Computed values

We ran PBEsol on tetragonal NaLiO (space group I4/mmm, #139) (remark: doubtful: it includes the strain energy of another functional's geometry) and found that its energy relative to the F-43m phase is 1.78 meV atom⁻¹.
We ran PBE on rhombohedral InAlSb2 (space group R3m, #160) (remark: doubtful: it includes the strain energy of another functional's geometry) and found that its energy relative to the F-43m phase is 0.13 meV atom⁻¹.